First-principles data

## Br3Cl2In3Tl2 [Cm]
optB88-vdW results
remark: doubtful: the cell and its end members may not have kept one structure
energy relative to the composition-weighted average of Tl5Cl2Br3 and In5Cl2Br3 in their C2/m forms: 0.205 meV per atom